First-principles data

PdPtSe₂S₂, two-dimensional (2D) nanosheet by PBE -> ionization potential (IP) 5.28 eV
WMoO₆ [Pm, no. 6], two-dimensional (2D) nanosheet, thickness of 2 layers by PBE (remark: doubtful) -> ionization potential (IP) 8.69 eV